First-principles data

Pb3Ti2SnO9 [Pm] was studied in MACE-MPA-0 (machine-learned potential) (remark: without LO-TO splitting), where its highest phonon wavenumber at q = 0 (without LO–TO splitting) equals 814 cm^-1.